Simulation summary

compound  symmetry  theory  r2SCAN gap with the coupling [eV]  observed
SrSnSe2  P21/m  r2SCAN + spin-orbit coupling  0.71  -
YBiOSe2  P4/nmm  r2SCAN + spin-orbit coupling  0.32  -
C14H6Br2S4  P2_1/c  r2SCAN + spin-orbit coupling  1.86  -
Na4BrCl3  Pm-3m  r2SCAN + spin-orbit coupling  5.57  -
K6I5Br  C2/m  r2SCAN + spin-orbit coupling  4.34  -
AlSe  R3m  r2SCAN + spin-orbit coupling  1.50  -
C15H13N5O  P-1  r2SCAN + spin-orbit coupling  3.90  -
Na2ZnAsH  P2_1/m  r2SCAN + spin-orbit coupling  1.63  -
CaSbO2At  Cmcm  r2SCAN + spin-orbit coupling  2.29  -
CuAt  I4/m  r2SCAN + spin-orbit coupling  0.35  -
C14H14Cl2Zr  C2/c  r2SCAN + spin-orbit coupling  2.57  -
Tl2TeOF4  Cmcm  r2SCAN + spin-orbit coupling  3.76  -
Pb4SBr6  Cm  r2SCAN + spin-orbit coupling  2.12  -
scheelite-type SrMoO4  I4_1/a  r2SCAN + spin-orbit coupling  4.16  -
BaYScO4  Pnma  r2SCAN + spin-orbit coupling  4.23  -
La2SiO4Te  Pbcm  r2SCAN + spin-orbit coupling  2.35  -
RbKSc2S4  P-6m2  r2SCAN + spin-orbit coupling  2.13  -
(NH4)3Zr2(SO4)F9·2H2O  C2/m  r2SCAN + spin-orbit coupling  5.01  -
Ba3InP3  Pnma  r2SCAN + spin-orbit coupling  0.86  -
C24H10F10Hg  P-1  r2SCAN + spin-orbit coupling  3.52  -
Cu2CdSiS4  I-42m  r2SCAN + spin-orbit coupling  1.38  Cu2CdSiS4 (wurtz-stannite, Pmn21): band gap = 2.45 eV (300 K, indirect)
Ga2ZrBr6  P21/c  r2SCAN + spin-orbit coupling  2.25  -
CsRb3Br4  Cmmm  r2SCAN + spin-orbit coupling  4.78  -
Sr2ZnBiAs  P21/m  r2SCAN + spin-orbit coupling  0.43  -
Fr(NH3)2NH2  C222_1  r2SCAN + spin-orbit coupling  2.53  -
K2Hg3Si2S8  C2  r2SCAN + spin-orbit coupling  1.84  -
Cu2InAlSe4  I-4  r2SCAN + spin-orbit coupling  0.66  -
Cs2Zn3SiP4  C222  r2SCAN + spin-orbit coupling  0.74  -
Cs2Al(NO3)5  P3_121  r2SCAN + spin-orbit coupling  3.54  -
Tl2RaS2  R-3m  r2SCAN + spin-orbit coupling  1.79  -
KBe2ScCl8  R-3  r2SCAN + spin-orbit coupling  3.23  -
Ti(SO4)2  R3  r2SCAN + spin-orbit coupling  2.75  -